DFT results

[r²SCAN with HSE06 band edges] Ba2BiLaO6 in C2/m, monoclinic, Bi vacancy defect: photoluminescence linewidth at 300 K for recombination of a valence-band hole with the defect in charge state -1 = 0.52 eV
[r²SCAN with HSE06 band edges] Na2MgSi5O12 in P2/c, Mg on Na's site, site 2e at 0 0.05 0.25, in the growth that favours it most: energy of defect formation with the Fermi level at the gap centre = 0.36 eV